Computed values

r²SCAN gives Co4Al5Si (No. 12) a field gradient Vzz (Si) of 4.82 ×10²¹ V/m² and a field gradient's asymmetry (Si) of 0.42.
r2SCAN+rVV10 gives LaMnC (P4/nmm) a field gradient Vzz (La) of -19.8 ×10²¹ V/m², a field gradient's asymmetry (La) of 0.00, a quadrupole coupling size (La) of 98.4 MHz, a highest NQR line (La) of 21.1 MHz, a field gradient Vzz (Mn) of 3.47 ×10²¹ V/m² and a field gradient's asymmetry (Mn) of 0.00.
r²SCAN predicts that Sc3TaNb2C6 (C2/m) has a field gradient Vzz (Ta) of -8.24 ×10²¹ V/m², a field gradient's asymmetry (Ta) of 0.02, a quadrupole coupling size (Ta) of 631 MHz, a highest NQR line (Ta) of 135 MHz, a field gradient Vzz (Nb) of -3.25 ×10²¹ V/m² and a field gradient's asymmetry (Nb) of 0.03.
r²SCAN predicts that La2AgAu (No. 26) has a field gradient Vzz (Ag) of -6.73 ×10²¹ V/m² and a field gradient's asymmetry (Ag) of 0.61.
r²SCAN gives Mo6ZnSi (No. 200) a field gradient Vzz (Mo) of 8.68 ×10²¹ V/m², a field gradient's asymmetry (Mo) of 0.44, a quadrupole coupling size (Mo) of 4.62 MHz, a highest NQR line (Mo) of 1.34 MHz, a field gradient Vzz (Zn) of 0.00 ×10²¹ V/m² and a field gradient Vzz (Si) of 0.00 ×10²¹ V/m².
r²SCAN predicts that Ti2ZnGa3 (No. 65) has a field gradient Vzz (Ti) of 2.22 ×10²¹ V/m², a field gradient's asymmetry (Ti) of 0.52, a quadrupole coupling size (Ti) of 13.3 MHz, a highest NQR line (Ti) of 2.77 MHz, a field gradient Vzz (Zn) of 4.10 ×10²¹ V/m² and a field gradient's asymmetry (Zn) of 0.27.
r²SCAN gives Cr4ZnC2P (P-6m2) a field gradient Vzz (Zn) of -10.4 ×10²¹ V/m², a field gradient's asymmetry (Zn) of 0.00, a quadrupole coupling size (Zn) of 30.6 MHz, a highest NQR line (Zn) of 9.19 MHz, a field gradient Vzz (C) of 0.39 ×10²¹ V/m² and a field gradient's asymmetry (C) of 0.00.
r²SCAN gives V4InSnC2 (P-6m2) a field gradient Vzz (C) of 0.19 ×10²¹ V/m² and a field gradient's asymmetry (C) of 0.08.
r²SCAN gives Hf2NbVGe2 (No. 71) a field gradient Vzz (Hf) of -13.2 ×10²¹ V/m², a field gradient's asymmetry (Hf) of 0.35, a quadrupole coupling size (Hf) of 1079 MHz, a highest NQR line (Hf) of 228 MHz, a field gradient Vzz (Nb) of -4.86 ×10²¹ V/m² and a field gradient's asymmetry (Nb) of 0.55.
r²SCAN predicts that Sr2IrPt3Sn4 (P-4m2) has a field gradient Vzz (Sr) of 1.51 ×10²¹ V/m², a field gradient's asymmetry (Sr) of 0.48, a quadrupole coupling size (Sr) of 11.2 MHz and a highest NQR line (Sr) of 1.83 MHz.
r²SCAN gives Y2Pd2Pt4Si (No. 139) a field gradient Vzz (Y) of -2.57 ×10²¹ V/m², a field gradient's asymmetry (Y) of 0.00, a field gradient Vzz (Pd) of -2.97 ×10²¹ V/m², a field gradient's asymmetry (Pd) of 0.00, a quadrupole coupling size (Pd) of 47.4 MHz and a highest NQR line (Pd) of 14.2 MHz.
r²SCAN gives Zr4CoRu3 (P4/mmm) a field gradient Vzz (Co) of 0.45 ×10²¹ V/m², a field gradient's asymmetry (Co) of 0.00, a quadrupole coupling size (Co) of 4.52 MHz and a highest NQR line (Co) of 0.970 MHz.
r²SCAN predicts that Hf3Cu2Al7 (No. 166) has a field gradient Vzz (Cu) of -0.08 ×10²¹ V/m², a field gradient's asymmetry (Cu) of 0.00, a quadrupole coupling size (Cu) of 0.432 MHz and a highest NQR line (Cu) of 0.216 MHz.
r²SCAN gives La2Zn2In (P4/mbm) a field gradient Vzz (La) of -6.18 ×10²¹ V/m², a field gradient's asymmetry (La) of 0.60, a quadrupole coupling size (La) of 30.8 MHz, a highest NQR line (La) of 6.34 MHz, a field gradient Vzz (Zn) of -2.05 ×10²¹ V/m² and a field gradient's asymmetry (Zn) of 0.49.
r²SCAN gives La2Ni4PdSi3 (No. 115) a field gradient Vzz (La) of -4.59 ×10²¹ V/m², a field gradient's asymmetry (La) of 0.50, a quadrupole coupling size (La) of 22.9 MHz, a highest NQR line (La) of 4.77 MHz, a field gradient Vzz (Pd) of 5.76 ×10²¹ V/m² and a field gradient's asymmetry (Pd) of 0.00.
r2SCAN+rVV10 gives ordered Bi2Te2.5Se0.5 (No. 12) a field gradient Vzz (Se) of -14.1 ×10²¹ V/m² and a field gradient's asymmetry (Se) of 0.12.
r²SCAN predicts that Fe2Pd3Pt (No. 65) has a field gradient Vzz (Fe) of 4.73 ×10²¹ V/m² and a field gradient's asymmetry (Fe) of 0.19.
r2SCAN+rVV10 gives Cs3TlNp3Se8 (R-3m) a field gradient Vzz (Cs) of -11.5 ×10²¹ V/m², a field gradient's asymmetry (Cs) of 0.72, a quadrupole coupling size (Cs) of 0.952 MHz, a highest NQR line (Cs) of 0.193 MHz, a field gradient Vzz (Tl) of 2.61 ×10²¹ V/m² and a field gradient's asymmetry (Tl) of 0.85.
r²SCAN gives LuNiSi3 (No. 65) a field gradient Vzz (Lu) of 4.97 ×10²¹ V/m², a field gradient's asymmetry (Lu) of 0.35, a quadrupole coupling size (Lu) of 420 MHz, a highest NQR line (Lu) of 88.8 MHz, a field gradient Vzz (Ni) of -2.01 ×10²¹ V/m² and a field gradient's asymmetry (Ni) of 0.08.
r²SCAN gives Pd8PtZn2 (No. 12) a field gradient Vzz (Zn) of -0.47 ×10²¹ V/m², a field gradient's asymmetry (Zn) of 0.27, a quadrupole coupling size (Zn) of 1.39 MHz and a highest NQR line (Zn) of 0.412 MHz.
r²SCAN predicts that ordered In0.5Al0.5N (No. 26) has a field gradient Vzz (In) of -5.39 ×10²¹ V/m², a field gradient's asymmetry (In) of 0.73, a quadrupole coupling size (In) of 101 MHz, a highest NQR line (In) of 16.0 MHz, a field gradient Vzz (Al) of 0.84 ×10²¹ V/m² and a field gradient's asymmetry (Al) of 0.80.
r2SCAN+rVV10 predicts that ordered Ba0.5Sr0.5Sb (No. 8) has a field gradient Vzz (Ba) of 6.45 ×10²¹ V/m², a field gradient's asymmetry (Ba) of 0.03, a quadrupole coupling size (Ba) of 36.8 MHz, a highest NQR line (Ba) of 18.4 MHz, a field gradient Vzz (Sr) of 2.46 ×10²¹ V/m² and a field gradient's asymmetry (Sr) of 0.43.
r²SCAN predicts that WNiP2 (No. 194) has a field gradient Vzz (W) of -9.42 ×10²¹ V/m², a field gradient's asymmetry (W) of 0.00, a field gradient Vzz (Ni) of -2.15 ×10²¹ V/m², a field gradient's asymmetry (Ni) of 0.00, a quadrupole coupling size (Ni) of 8.41 MHz and a highest NQR line (Ni) of 4.21 MHz.
r²SCAN predicts that La6Al2Ge (No. 189) has a field gradient Vzz (Al) of 1.13 ×10²¹ V/m², a field gradient's asymmetry (Al) of 0.00, a quadrupole coupling size (Al) of 3.99 MHz, a highest NQR line (Al) of 1.20 MHz, a field gradient Vzz (Ge) of -2.34 ×10²¹ V/m² and a field gradient's asymmetry (Ge) of 0.00.